Q: What does r²SCAN give for C9 Na1 Nb12 S6 (P-31m)?
A: The average surface energy of the equilibrium crystal shape is 0.66 J/m2, the percentage of total facet area from the dominant form in the equilibrium morphology is 70 %, the flatness of the Wulff polyhedron is 5.01, the degree of elongation of the equilibrium particle shape is 1, the sphericity of the equilibrium crystal shape is 0.61 and the E_f of a 5 nm nanoparticle is -0.791 eV/atom.

Q: What does r²SCAN give for Cu4 Sc1 Zn1 (F-43m)?
A: The shear modulus μ is 57 GPa and the elastic modulus is 150 GPa.